Calculated properties

With HSE06, we obtain for C5H5N9 [P-1] a calculated minimum direct energy gap of 3.78 eV and a calculated band gap including spin-orbit coupling of 3.75 eV.
Calculations on orthorhombic lithium tetrahydroborate with GW (G0W0 from r²SCAN) yield a calculated minimum direct energy gap of 10.57 eV, a quasiparticle residue at the top of the valence band of 0.82 and a QP weight at the CBM of 0.86.
With HSE06, we obtain for C10H14CuN4O12 [P-1] a calculated minimum direct energy gap of 4.43 eV.
Calculations on Sr2LuRuO6 [P21/c] with HSE06 yield a calculated minimum direct energy gap of 2.47 eV.